Crystal & Symmetry & Theory & Density ρ [g/cm^3] & Average nearest-neighbor distance [angstrom] & Cell parameter a [angstrom] & Unit-cell edge length c [angstrom] & Average Sn-site bond length (3 nearest neighbors) [angstrom] \\
\hline
rhombohedral SnHfO$_{3}$ & R3m & r²SCAN & 7.975 & 2.058 & 5.868 & 7.231 & 2.212 \\